Compound, Space group, Case, Theory, Remark, Result
PtNiGeSi, Pmn21, +2.25% biaxial strain in the (100) plane, DFT (r2SCAN), doubtful: it includes the strain energy of another functional's geometry, E_strain 5.093 meV per atom
TaWCo6, P-6m2, -3.6% biaxial strain in the (11-20) plane, MACE-MPA-0 (machine-learned potential), -, E_strain 42.77 meV per atom; mean in-plane stress (negative in compression) -15.37 GPa
Al3Mg, Cmmm, +3% (001) biaxial strain, MACE-MPA-0 (machine-learned potential), -, E_strain 10.71 meV per atom; mean in-plane stress (negative in compression) 3.045 GPa
O10Ta3V, Pm, "+2% strain along the [100] axis, no transverse cell relaxation", DFT (r2SCAN), -, E_strain 4.003 meV per atom; uniaxial stress σ (positive in tension) 4.819 GPa
CrMnO6Y2, P-6m2, -1.2% (10-10) biaxial strain, MACE-MPA-0 (machine-learned potential), -, E_strain 2.631 meV per atom; mean in-plane stress (negative in compression) -2.758 GPa
GeTi3O8, P312, -1.5% uniaxial strain along [0001], PET-OMat-S+D3(BJ) (machine-learned potential), -, E_strain 1.067 meV per atom; uniaxial stress σ (positive in tension) -1.054 GPa
orthorhombic CrO3Y, -, +2% (100) biaxial strain, MACE-MPA-0+D3(BJ) (machine-learned potential), not the ground state, E_strain 8.010 meV per atom; mean in-plane stress (negative in compression) 5.593 GPa
CoNiGeSi, P21, +1% uniaxial strain along [010], PET-MAD-S 1.6 (machine-learned potential), -, E_strain 0.505 meV per atom; uniaxial stress σ (positive in tension) 1.438 GPa
Fe5Ni3, Cmmm, -2.4% (100) biaxial strain, SevenNet-l3i5 (machine-learned potential), -, E_strain 12.20 meV per atom; mean in-plane stress (negative in compression) -6.855 GPa
zinc-blende InSb, F-43m, "+2.4% strain along the [111] axis, no transverse cell relaxation", DFT (r2SCAN), -, E_strain 4.808 meV per atom; uniaxial stress σ (positive in tension) 1.841 GPa
AlGaIn2O6, R3, +1.5% (11-20) biaxial strain, DFT-PBEsol, -, E_strain 4.219 meV per atom; mean in-plane stress (negative in compression) 4.315 GPa
CdMg2O4Zn, P-4m2, "+2% strain along the [110] axis, no transverse cell relaxation", PET-OMat-S (machine-learned potential), -, E_strain 2.340 meV per atom; uniaxial stress σ (positive in tension) 2.759 GPa
Co4NiSi10, R-3m, under +1.5% shear between [1-100] and [0001], MACE-MPA-0 (machine-learned potential), -, E_strain 0.557 meV per atom; shearing stress 0.913 GPa
SrSnHfZrO6, R3m, "-1.5% biaxial strain in the (0001) plane, other dimensions held", CHGNet 0.3.0 (machine-learned potential), -, E_strain 5.551 meV per atom; mean in-plane stress (negative in compression) -4.122 GPa
PdSe2O5, C2/c, -2% biaxial strain in the (010) plane, rev-vdW-DF2, -, E_strain 2.367 meV per atom; mean in-plane stress (negative in compression) -1.094 GPa
ClI2K3, P-3m1, -2.4% (11-20) biaxial strain, DFT (r2SCAN), -, E_strain 3.867 meV per atom; mean in-plane stress (negative in compression) -0.675 GPa